DFT results

With HISS, we obtain for WRu3Co2 (P-6m2) (remark: doubtful; without LO-TO splitting) a highest phonon wavenumber at q = 0 (without LO–TO splitting) of 263 cm^-1.